Compound; Symmetry; System; Theory; Defect formation energy [eV]
La2CrRuO6; P21/c; neutral point defect V_O, at the O-rich extreme; r²SCAN; 4.65
Cu2GaAlTe4; I-4; neutral point defect V_Te, at the Te-rich extreme; r2SCAN+rVV10; 2.96